- tantalum(III) nitride (P-62m), interstitial Ru diffusion: RPBE on r2SCAN geometries (remark: not checked against measurements; may not be converged with the cell's size) transition-state solution energy of Ru, highest saddle, vs. elemental bulk Ru 9.70 eV